Calculated properties

Rb2TaCl6 (rubidium tantalum chloride) (Fm-3m) was studied in PET-MAD-S 1.6 (machine-learned potential), where its bulk elastic modulus equals 14 GPa.
Within DFT (LDA), NaAgZnSnS4 (I-4) is found to have a bulk elastic modulus of 56 GPa.
Within PET-MAD-S 1.6 (machine-learned potential), the Ca-Cu compound Ca2Cu3 (P-3m1) is found to have a bulk elastic modulus of 39 GPa.
Mg2SeTe (P3m1) was studied in PET-MAD-S 1.6 (machine-learned potential), where its bulk elastic modulus equals 41 GPa.
the Sc-Pt-Ga-Al compound Sc3PtGa2Al3 (P-62m) was studied in MACE-MPA-0 (machine-learned potential), where its bulk elastic modulus equals 94 GPa.
Within DFT-PBEsol, Sr2AlO4 (strontium aluminum oxide) (I4/mmm) is found to have a bulk elastic modulus of 122 GPa.
Within PET-OMat-S (machine-learned potential), the Ti-W-Rh compound Ti2WRh (P4/mmm) is found to have a bulk elastic modulus of 190 GPa.
Within DFT-PBEsol, Hf6CN (P312) is found to have a bulk elastic modulus of 157 GPa.
Ga2Al2S2Te3Se (P1) was studied in DFT-PBEsol, where its bulk elastic modulus equals 27 GPa.
Ba2STe (Pmmn) was studied in DFT-PBEsol, where its bulk elastic modulus equals 38 GPa.
Within PET-OMAD-S (machine-learned potential), AgPdZnSi2 (silver palladium zinc silicide) (C2) is found to have a bulk elastic modulus of 109 GPa.
Within MACE-MPA-0 (machine-learned potential), Ti6CBi2 (I4/mmm) (remark: doubtful: it relaxed to a cell whose proportions differ from the given one's by over 8%) is found to have a bulk elastic modulus of 119 GPa.
Within DFT-PBEsol, the Ir-Rh-Co compound IrRhCo2 (I-4m2) is found to have a bulk elastic modulus of 276 GPa.
the Zr-Ti-Sn compound ZrTiSn (I4/mmm) was studied in DFT (r2SCAN) (remark: doubtful), where its bulk elastic modulus equals 112 GPa.
Within DFT-PBEsol, the Nb-Co-Cu compound Nb2Co2Cu (P4/mbm) is found to have a bulk elastic modulus of 210 GPa.
Within DFT (r2SCAN), Al3PAs2 (C2/m) is found to have a bulk elastic modulus of 96 GPa.